Calculated properties

bare GaN(11-20) surface, neutral In atom on Ga's site, 1.14 nm² cell by RPBE//r2SCAN+rVV10 (remark: r2SCAN+rVV10 missed its lab check) => segregation energy from the fifth atomic layer to the top atomic layer (negative if favourable) -0.41 eV, segregation energy from the fifth atomic layer to the second atomic layer (negative if favourable) -0.08 eV, relative energy of the impurity in the third vs. the fifth atomic layer (negative if the third is more stable) -0.07 eV, segregation energy from the fifth atomic layer to the fourth atomic layer (negative if favourable) 0.02 eV
clean GaAs(111)A-2×2, neutral Si atom on Ga's site, 1.66 nm² cell by RPBE//r2SCAN+rVV10 (remark: r2SCAN+rVV10 missed its lab check) => segregation energy from the fifth atomic layer to the top atomic layer (negative if favourable) -0.24 eV, relative energy of the impurity in the third vs. the fifth atomic layer (negative if the third is more stable) -0.18 eV
bare GaN(11-20) surface, neutral Al atom on Ga's site, 1.14 nm² cell by ωB97M-V//r2SCAN+rVV10 (remark: r2SCAN+rVV10 missed its lab check) => segregation energy from the fifth atomic layer to the top atomic layer (negative if favourable) 0.26 eV, segregation energy from the fifth atomic layer to the second atomic layer (negative if favourable) -0.05 eV, relative energy of the impurity in the third vs. the fifth atomic layer (negative if the third is more stable) 0.03 eV, segregation energy from the fifth atomic layer to the fourth atomic layer (negative if favourable) -0.01 eV
bare GaAs(111)A(2×2) slab, neutral In atom on Ga's site, 1.66 nm² cell by RPBE//r2SCAN+rVV10 (remark: r2SCAN+rVV10 missed its lab check) => segregation energy from the fifth atomic layer to the top atomic layer (negative if favourable) -0.10 eV, relative energy of the impurity in the third vs. the fifth atomic layer (negative if the third is more stable) -0.08 eV
H-terminated 4H-SiC(000-1), neutral S atom on C's site, 0.98 nm² cell by rev-vdW-DF2//r2SCAN+rVV10 (remark: r2SCAN+rVV10 missed its lab check; other bonds change too; the dopant has lost some of that site's bonds) => segregation energy from the fifth atomic layer to the top atomic layer (negative if favourable) -1.78 eV
H-terminated 4H-SiC(0001), neutral Ga atom on Si's site, 0.98 nm² cell by r2SCAN+rVV10 (remark: this method missed its lab check; a state is metallic, and so sensitive to the k-mesh) => segregation energy from the fifth atomic layer to the top atomic layer (negative if favourable) 0.11 eV, segregation energy from the fifth atomic layer to the third atomic layer (negative if favourable) 0.03 eV, segregation energy from the fifth atomic layer to the top atomic layer, with that site's H gone to the gas as ½ H2 (negative if favourable) -0.86 eV
H-covered 4H-SiC(0001), neutral Al atom on Si's site, 0.98 nm² cell by HSE06-D3(BJ)//r2SCAN+rVV10 (remark: r2SCAN+rVV10 missed its lab check) => segregation energy from the fifth atomic layer to the top atomic layer (negative if favourable) 0.40 eV, relative energy of the impurity in the third vs. the fifth atomic layer (negative if the third is more stable) 0.02 eV, segregation energy from the fifth atomic layer to the top atomic layer, with that site's H gone to the gas as ½ H2 (negative if favourable) -1.12 eV
H-covered 4H-SiC(11-20), neutral B atom on Si's site, 1.07 nm² cell by HSE06-D3(BJ)//r2SCAN+rVV10 (remark: r2SCAN+rVV10 missed its lab check; its electronic state is in doubt; may include the trapping of the dopant's carrier) => segregation energy from the fifth atomic layer to the top atomic layer (negative if favourable) -1.02 eV, relative energy of the impurity in the third vs. the fifth atomic layer (negative if the third is more stable) -0.02 eV, segregation energy from the fifth atomic layer to the fourth atomic layer (negative if favourable) -0.01 eV, segregation energy from the fifth atomic layer to the top atomic layer, with that site's H gone to the gas as ½ H2 (negative if favourable) -2.54 eV
H-covered 4H-SiC(000-1), neutral N atom on C's site, 0.98 nm² cell by RPBE//r2SCAN+rVV10 (remark: r2SCAN+rVV10 missed its lab check; its electronic state is in doubt) => segregation energy from the fifth atomic layer to the top atomic layer (negative if favourable) 0.62 eV
H-covered 4H-SiC(0001), neutral P atom on Si's site, 0.98 nm² cell by rev-vdW-DF2//r2SCAN+rVV10 (remark: r2SCAN+rVV10 missed its lab check) => segregation energy from the fifth atomic layer to the top atomic layer (negative if favourable) -0.20 eV, relative energy of the impurity in the third vs. the fifth atomic layer (negative if the third is more stable) -0.05 eV, segregation energy from the fifth atomic layer to the top atomic layer, with that site's H gone to the gas as ½ H2 (negative if favourable) -1.20 eV
clean GaN(11-20), neutral Zn atom on Ga's site, 1.14 nm² cell by r2SCAN+rVV10 (remark: this method missed its lab check; may include the trapping of the dopant's carrier) => segregation energy from the fifth atomic layer to the top atomic layer (negative if favourable) -0.69 eV, segregation energy from the fifth atomic layer to the second atomic layer (negative if favourable) -0.16 eV, relative energy of the impurity in the third vs. the fifth atomic layer (negative if the third is more stable) -0.11 eV, segregation energy from the fifth atomic layer to the fourth atomic layer (negative if favourable) -0.01 eV